Q: What does rev-vdW-DF2 give for Mo(NH2)(PF3)2 adsorbed on Mo/N-terminated β-Mo2N(001) (remark: some starts fell apart, so it may be short-lived)?
A: The Mo-N bond length within the adsorbate is 2.18 Å.